[vdW-DF2] Tl2ZnSiTe4 (I-42m), (100) surface, 8.3 Å film: calculated band gap = 0.75 eV
[HISS] In4N3As (11-20) (P3m1, No. 156), 9.2 Å slab: ionisation energy = 4.85 eV
[r2SCAN-L] Pd4Ti (I4/m, No. 87) (remark: doubtful: it includes the strain energy of another functional's geometry): ΔE_f = -0.44 eV per atom
[OFR2] NiMoGe (Pnma, No. 62): electronic DOS in a window of about ±0.4 eV centered on the Fermi energy = 0.705 states/eV per atom
[HSE06] Al6GaP2As5 (R3m, No. 160), neutral V(As) defect (site 3 of 5), periodic cell with 42 atoms (remark: doubtful): calculated largest energy gap near the Fermi level = 0.549 eV, total spin moment m_s of the cell = 0.500 μB, maximum site-projected spin moment = 0.035 μB
[PBEsol] MnBa3Sb2O6 (10-10) (P-3m1, No. 164), 15.0 Å slab: magnetization M = 0.34 μB per atom
[r2SCAN] MoPd6Al (P4/mmm), Pb substituting for Mo, 1 in 4: electronic DOS in a window of about ±0.4 eV centered on the Fermi energy = 0.503 states/eV per atom, degree of spin polarisation around E_F = 28.96 %, total spin moment m_s of the cell = 3.236 μB, maximum site-projected spin moment = 1.216 μB
[r2SCAN+rVV10] Sc4ZrRu5 (P4/mmm), (101) surface, 12.5 Å film: workfunction = 3.59 eV
[r2SCAN+D3(BJ)] ordered AlAs0.4Sb0.6 (Cm, No. 8), neutral V(Al) defect (site 5 of 5), 70-atom supercell, elemental reference states (remark: doubtful: it includes the strain energy of another functional's geometry): energy of formation = 3.43 eV
[r2SCAN] TiAl4GeO10 (Amm2, No. 38), neutral V(O) defect (next to 3 Al and 1 Ti), 48-atom supercell, elemental reference states: energy of formation = 6.85 eV
[HISS] TaAl (P63/mmc), (11-20) surface, 8.7 Å film: workfunction = 3.62 eV
[PBEsol] VTaNa2Se4 (11-20) (P-6m2, No. 187), 6.9 Å slab: workfunction = 3.75 eV
[LDA] Zn4CdMg3S8 (P3m1, No. 156), neutral Cd(Zn) defect (site 4 of 4), 64-atom supercell, elemental reference states (remark: doubtful: it includes the strain energy of another functional's geometry): energy of formation = 0.39 eV
[r2SCAN] Al5GaSc2N8 (Cm, No. 8), neutral V(Al) defect (site 3 of 4), periodic cell with 32 atoms: maximum site-projected spin moment = 0.571 μB
[HSE06] TaMoIr4Co2 (Pm): mean atomic volume = 13.5 Å³ per atom
[PBEsol] Ni2Co6Ti3Sc (R3m, No. 160): mean atomic volume = 12.1 Å³ per atom
[SevenNet-l3i5+D3(BJ) (machine-learned potential)] IrSF (P3m1, No. 156): elastic stiffness c44 = 7.43 GPa, ν_H = 0.378
[r2SCAN] AlIn2As3 (10-10) (P63mc, No. 186), 3.6 Å slab: ionisation energy = 5.33 eV
[LDA] ZnBeS2 (Pna21, No. 33) (remark: doubtful: it includes the strain energy of another functional's geometry): ΔE_f = -1.03 eV per atom
[r2SCAN] AlGa3P2Sb2 (C2, No. 5), Se(P) defect, substituted fraction x = 1/8: a = 12.88 Å, lattice parameter b = 5.850 Å, unit-cell parameter c = 5.850 Å, average distance from the dopant site to its 4 nearest neighbors = 2.567 Å, ΔV_atom/V_atom = 1.641 %
[HSE06] AlInAsSb (11-20) (R3m, No. 160), 4.3 Å slab: ionisation energy = 5.56 eV
[r2SCAN+D3(BJ)-ATM] ordered WSe1.5Te0.5 (P2/m, No. 10), two-dimensional structure, 1-layer (remark: doubtful): ionisation energy = 5.39 eV
[HSE06] Zn2SnCs2Te4 (0 1 0) (C2/m, No. 12), 9.0 Å slab: ionisation energy = 4.27 eV
[r2SCAN+SOC] Zn4La2MgSi3 (C222, No. 21), Al(Zn) defect (site 1 of 3), substituted fraction x = 1/12: electronic DOS in a window of about ±0.4 eV centered on the Fermi energy = 0.343 states/eV per atom